First-principles data

DFT-r2SCAN predicts that C36 NbZn2 has a Nb 4d contribution to N(E_F) in states per eV per Nb atom of 0.58 and a Zn 3d contribution to N(E_F) in states per eV per Zn atom of 0.010. DFT-r2SCAN predicts that Zr8Pt3Ag [P4/mmm] has a Zr 4d contribution to N(E_F) in states per eV per Zr atom of 0.49, a Pt 5d contribution to N(E_F) in states per eV per Pt atom of 0.20 and an Ag 4d contribution to N(E_F) in states per eV per Ag atom of 0.050. DFT-r2SCAN predicts that Ca2PtGaO6 [P2_1/c, No. 14] has a Ca 3d contribution to N(E_F) in states per eV per Ca atom of 0.044, a Pt 5d contribution to N(E_F) in states per eV per Pt atom of 1.34, a Ga 4s contribution to N(E_F) in states per eV per Ga atom of 0.006, a Ga 4p contribution to N(E_F) in states per eV per Ga atom of 0.012 and an O 2p contribution to N(E_F) in states per eV per O atom of 0.45. DFT-r2SCAN predicts that Ca4LaPd2 [P2_1/m, No. 11] has a Ca 3d contribution to N(E_F) in states per eV per Ca atom of 0.56, a La 5d contribution to N(E_F) in states per eV per La atom of 1.65, a La 4f contribution to N(E_F) in states per eV per La atom of 0.12 and a Pd 4d contribution to N(E_F) in states per eV per Pd atom of 0.12. DFT-r2SCAN gives Ba8Rh3Au2 [C2/m, No. 12] a Ba 5d contribution to N(E_F) in states per eV per Ba atom of 0.51, a Rh 4d contribution to N(E_F) in states per eV per Rh atom of 0.13 and an Au 5d contribution to N(E_F) in states per eV per Au atom of 0.015. r2SCAN+rVV10 gives Ba2Sr5Bi3O2 [I4/mmm, No. 139] a Ba 5d contribution to N(E_F) in states per eV per Ba atom of 1.26, a Sr 4d contribution to N(E_F) in states per eV per Sr atom of 0.22, a Bi 6s contribution to N(E_F) in states per eV per Bi atom of 0.013, a Bi 6p contribution to N(E_F) in states per eV per Bi atom of 0.047 and an O 2p contribution to N(E_F) in states per eV per O atom of 0.010. DFT-r2SCAN gives Mg4Sc3S8 [C2/m] a Sc 3d contribution to N(E_F) in states per eV per Sc atom of 0.81 and a S 3p contribution to N(E_F) in states per eV per S atom of 0.020. DFT-r2SCAN predicts that RhPt2Ag [R-3m, No. 166] has a Rh 4d contribution to N(E_F) in states per eV per Rh atom of 1.94, a Pt 5d contribution to N(E_F) in states per eV per Pt atom of 1.05 and an Ag 4d contribution to N(E_F) in states per eV per Ag atom of 0.092. r2SCAN+rVV10 gives PdAuBi4 [I4/mcm, No. 140] a Pd 4d contribution to N(E_F) in states per eV per Pd atom of 0.26, an Au 5d contribution to N(E_F) in states per eV per Au atom of 0.10, a Bi 6s contribution to N(E_F) in states per eV per Bi atom of 0.049 and a Bi 6p contribution to N(E_F) in states per eV per Bi atom of 0.47. r2SCAN+rVV10 gives InSb2Te [C2/m, No. 12] an In 5s contribution to N(E_F) in states per eV per In atom of 0.15, an In 5p contribution to N(E_F) in states per eV per In atom of 0.18, a Sb 5s contribution to N(E_F) in states per eV per Sb atom of 0.047, a Sb 5p contribution to N(E_F) in states per eV per Sb atom of 0.25, a Te 5s contribution to N(E_F) in states per eV per Te atom of 0.017 and a Te 5p contribution to N(E_F) in states per eV per Te atom of 0.45. r2SCAN+rVV10 gives Sb3Se4 [C2/m, No. 12] a Sb 5s contribution to N(E_F) in states per eV per Sb atom of 0.013, a Sb 5p contribution to N(E_F) in states per eV per Sb atom of 0.43 and a Se 4p contribution to N(E_F) in states per eV per Se atom of 0.099. r2SCAN+rVV10 predicts that InGa5As4 [R3m] has an In 5s contribution to N(E_F) in states per eV per In atom of 0.022, an In 5p contribution to N(E_F) in states per eV per In atom of 0.28, a Ga 4s contribution to N(E_F) in states per eV per Ga atom of 0.010, a Ga 4p contribution to N(E_F) in states per eV per Ga atom of 0.065, an As 4s contribution to N(E_F) in states per eV per As atom of 0.002 and an As 4p contribution to N(E_F) in states per eV per As atom of 0.016. DFT-r2SCAN gives Hf3Ta3N [Fd-3m, No. 227] a Hf 5d contribution to N(E_F) in states per eV per Hf atom of 0.77, a Ta 5d contribution to N(E_F) in states per eV per Ta atom of 0.96 and a N 2p contribution to N(E_F) in states per eV per N atom of 0.097. DFT-r2SCAN predicts that Ca2AgGa2 [C2/m] has a Ca 3d contribution to N(E_F) in states per eV per Ca atom of 0.40, an Ag 4d contribution to N(E_F) in states per eV per Ag atom of 0.063, a Ga 4s contribution to N(E_F) in states per eV per Ga atom of 0.027 and a Ga 4p contribution to N(E_F) in states per eV per Ga atom of 0.71. DFT-r2SCAN gives Ca3InO [P6_3/mmc, No. 194] a Ca 3d contribution to N(E_F) in states per eV per Ca atom of 0.23, an In 5s contribution to N(E_F) in states per eV per In atom of 0.014, an In 5p contribution to N(E_F) in states per eV per In atom of 0.90 and an O 2p contribution to N(E_F) in states per eV per O atom of 0.023. DFT-r2SCAN predicts that Mn5Si3 [I4/mcm] has a Mn 3d contribution to N(E_F) in states per eV per Mn atom of 0.63 and a Si 3p contribution to N(E_F) in states per eV per Si atom of 0.16.